Formula; Space group; Case; Theory; Calculated bandgap energy [eV]
monoclinic Au₃CuSn₄; P2/m, #10; -; PBE+D3; 0.0
tetragonal Ca₂TiSnO₆; P4/mmm, #123; -; SCAN; 2.2
monoclinic ordered Mg₀.₁₂₅Zn₀.₈₇₅O; Pm, #6; -; DFT-PBE; 1.0
BiCl₃; -; free-standing 2D crystal; HSEsol; 4.3